DFT results

At the rev-vdW-DF2 level, AuNCO [P21/m] shows an average volume per atom of 15.7 A^3/atom.

At the PBEsol level, NScTi [P-6m2] shows an average volume per atom of 13.5 A^3/atom.

At the vdW-DF2 level, carbon disulfide (CS2) [Pa-3] shows an average volume per atom of 28.2 A^3/atom.

According to PBEsol, KSSeY [R3m] has an average volume per atom of 26.6 A^3/atom.